* Ru at the bcc Mo Σ13 (510)[001] symmetric tilt boundary, substitutional at a Mo site 2.2 Å from the GB plane, one solute per 0.76 nm²: r2SCAN (remark: this method missed its lab check) segregation energy from a substitutional site in bulk Mo (negative if bound) -0.40 eV